Simulation summary

Q: What does hybrid DFT (HSE06) give for K-substituted m-phase HfO2 (P21/c) with a K cation fraction of 6.25% and a compensating O-vacancy fraction of 4.69% (cell and ions relaxed to zero stress, single Hf30K2O61 SQS cell)?
A: The mean static permittivity (at fixed strain) is 16.8, the lowest principal static permittivity (at fixed strain) is 14.8, the middle principal static permittivity (at fixed strain) is 17.8 and the highest principal static permittivity (at fixed strain) is 17.8.

Q: What does DFT-LDA give for a perovskite cell of 8 SrZrO3 units with co-substitution of 1 Zr by In and 1 O by F (stress-free P1 cell, most stable ordering found, pseudocubic frame with a ≤ b ≤ c, single-domain state at 0 K, strain held fixed) (remark: the same calculation in r2SCAN+rVV10 missed its lab check)?
A: The mean static permittivity is 28.2, the static permittivity along a is 26.5, the static permittivity along b is 26.4 and the static permittivity along c is 31.7.